Simulation summary

Ga2Al2Sc3N7 (R3m) was studied in hybrid DFT (HSE06), where its density equals 5.111 g/cm³, its mean nearest-neighbour distance equals 2.125 Å, its unit-cell parameter a equals 3.050 Å, its c-axis length equals 51.58 Å and its average of the 6 shortest interatomic distances from the Al site equals 2.092 Å.
Within rVV10, ReNb2S4Se2 (P3m1) is found to have a density of 5.843 g/cm³, a mean nearest-neighbour distance of 2.519 Å, a unit-cell parameter a of 3.390 Å, a c-axis length of 18.80 Å and an average of the 6 shortest interatomic distances from the Nb site of 2.507 Å.